Compound	System	Theory	Distance from the Au atom to its nearest neighbour, Mg (charge -1) [Å]
rutile MgF2	interstitial Au atom	DD-RSH-CAM	2.50